Simulation summary

At the LAK level, tin indium oxide (SnInO₄) (I4̄m2) shows a density of states within about 0.2 eV of the Fermi level of 1.116 states/eV per atom.

At the PBEsol level, Ga₅N₂PSb₂ (R3m) (in the unit cell of Ga₅N₂PAs₂) shows a density of states within about 0.2 eV of the Fermi level of 0.188 states/eV per atom.